Computed values

At the DFT-PBEsol level, ZnZrRuRh [F-43m, cubic] shows an elastic tensor component C44 of 87.70 GPa, a direction-averaged Drude plasma frequency of 4.957 eV, an orientation-averaged ρλ product of 9.637 10⁻¹⁶ Ω m², a Poisson's ratio (Hill) of 0.334, a longitudinal sound velocity vl (polycrystalline) of 5.436 km/s and an isotropic aggregate VS of 2.716 km/s. According to vdW-DF2, ordered Ga0.5Al1.5NP [P3m1, trigonal] (+3% equibiaxial strain in (0001)) has a volume of 17.2 Å^3/atom. According to DFT (LDA), AlB3P2Sb2 [Cmm2, orthorhombic] has a volume of 16.4 Å^3/atom. According to MACE-MPA-0 (machine-learned potential), Ni2CuAl [P4/mmm, tetragonal] has an elastic tensor component C44 of 132.2 GPa, a Poisson's ratio (Hill) of 0.289, a longitudinal sound velocity vl (polycrystalline) of 6.175 km/s, an isotropic aggregate VS of 3.363 km/s and a θD from elastic constants of 492.5 K. According to DFT-HSE06, ordered Sn0.5Ge0.25Si0.25 [Pmm2, orthorhombic] (under 1 GPa) has a density of states N(E) averaged over approximately EF ± 0.2 eV of 0.014 states/eV per atom. At the PET-OMat-S (machine-learned potential) level, BeInAlSe4 [I-4, tetragonal] shows a lowest Γ-point phonon frequency excluding acoustic modes (imaginary reported as negative) of 78.02 cm^-1, an average κL at 300 K of 6.811 W m⁻¹ K⁻¹, a κL perpendicular to c at 300 K of 6.807 W m⁻¹ K⁻¹, a lattice thermal conductivity parallel to c (300 K) of 6.820 W m⁻¹ K⁻¹ and a direction-averaged lattice contribution to the thermal conductivity at 300 K with every element isotopically pure of 6.974 W m⁻¹ K⁻¹. At the r²SCAN+D3(BJ) level, Cd2Sc3InO8 [R-3m, rhombohedral] (-3.6% biaxial strain in (0001), no Poisson relaxation) shows a computed direct band gap of 3.367 eV. At the DFT (LDA) level, Ca3PdAs4 [Immm, orthorhombic] (lattice parameters set to Sr3PdAs4 values) shows a density of states N(E) averaged over approximately EF ± 0.2 eV of 0.354 states/eV per atom. At the DFT-HSE06 level, ZrVSi [P4/nmm, tetragonal] shows a lowest Γ-point phonon frequency excluding acoustic modes (imaginary reported as negative) of 152.1 cm^-1. At the PET-OMAD-S (machine-learned potential) level, ordered Mg0.2Cd0.4Hg0.4Se [Imm2, orthorhombic] shows a formation energy of -0.55 eV/atom. According to DFT-PBEsol, ordered In0.5Al0.5P0.5Sb0.5 [Pmm2, orthorhombic] has a volume of 26.8 Å^3/atom. According to r²SCAN+D3(BJ), Hf2NbSe2Te4 [P3m1, trigonal] (+1.5% [11-20] uniaxial strain) has a volume of 27.7 Å^3/atom. At the DFT-HSE06 level, TiTaNb [P3m1, trigonal] shows a density of states N(E) averaged over approximately EF ± 0.2 eV of 1.125 states/eV per atom and a ⟨vF⟩ of 3.403 10⁵ m/s. According to DFT-r2SCAN, SrTiO3 [R-3, rhombohedral] (+3% equibiaxial strain in (10-10)) has a c lattice constant of 16.31 angstrom, a ρ_calc of 4.443 g/cm3, a nearest-neighbor distance averaged over all atoms of 2.003 angstrom, a minimum first-shell distance around Ti of 1.883 angstrom, a distance from titanium to the furthest atom in its first coordination sphere of 2.131 angstrom and an εzz (z normal to the (10-10) plane) of -2.249 %. Experimentally, unstrained SrTiO3 (phase not stated) has a density of 5110 kg/m³ (single crystal, cubic m3m). At the PET-MAD-S 1.6 (machine-learned potential) level, B1 TiC (remark: without LO-TO splitting) shows a top zone-centre optical mode of 468 cm^-1. At the r²SCAN0 level, Ga2AsSb [P3m1] (at 8 GPa) shows a computed electronic band gap of 1.19 eV. Measurements on GaAs0.5Sb0.5 (alloy, F-43m) at ambient pressure find a band gap of 0.81 eV. At the DFT-PBEsol level, Cu2NiI4 [I-42m, tetragonal] shows a volume of 28.1 Å^3/atom. According to HISS, Pb4CdS3Se2 [I4mm, tetragonal] (+2.25% equibiaxial strain in (110)) (remark: without LO-TO splitting) has a top zone-centre optical mode of 241 cm^-1. At the PET-OMat-S (machine-learned potential) level, Pb4CdTe5 [Immm, orthorhombic] shows a lowest Γ-point phonon frequency excluding acoustic modes (imaginary reported as negative) of -45.65 cm^-1. At the DFT-r2SCAN level, Y2GaC [R-3m] shows a formation energy of -0.51 eV/atom. According to rVV10, MgSbO2F [P21/m, monoclinic] has a formation energy of -2.37 eV/atom. According to DFT-HSE06, ordered ZnSn0.5Si0.5As2 [I-42m, tetragonal] has a unit-cell parameter a of 5.710 angstrom, a c lattice constant of 11.50 angstrom, a ρ_calc of 5.114 g/cm3, a nearest-neighbor distance averaged over all atoms of 2.429 angstrom, a minimum first-shell distance around Zn of 2.457 angstrom and a distance from zinc to the furthest atom in its first coordination sphere of 2.457 angstrom. According to MACE-MPA-0 (machine-learned potential), Ca2La4CoNi3 [Cm] has a K0 of 37 GPa. At the PET-MAD-S 1.6 (machine-learned potential) level, MgCN2 [R-3m, rhombohedral] (-2% [11-20] uniaxial strain) shows a strain-induced change in total energy of 1.713 meV atom⁻¹ and an applied uniaxial stress (σ > 0 for tension) of -2.623 GPa.